AlOBr (space group Pca21); r2SCAN+rVV10; mass density: 3.42 g/cm³; ΔE vs. competing phases: 29 meV/atom; E_coh: 5.09 eV/atom
Ta5Mo2 (space group I4/mmm); r2SCAN; hyperbolic window width ΔE: 0.00 eV; CIE 1976 a,b chroma: 1; color coordinate L*: 77; a* (redness/greenness): 0.00; color coordinate b*: 1; minimum plasma frequency over polarization directions: 6.01 eV
ZnGeCl4 (space group P21/c); HSE06; calculated lowest direct bandgap: 4.76 eV
GaTeI (space group Pnnm); r2SCAN+rVV10; formation energy from the elements: -0.48 eV/atom